DFT results

Compound, Space group, Functional, Result
NbWO4, Imm2, PBEsol+U, electronic DOS in a window of about ±0.2 eV centered on the Fermi energy 0.360 states/eV per atom
CaRb2Cl2I2, I4/mmm, PET-MAD-S 1.6 (machine-learned potential), average volume per atom 38.4 Å³ per atom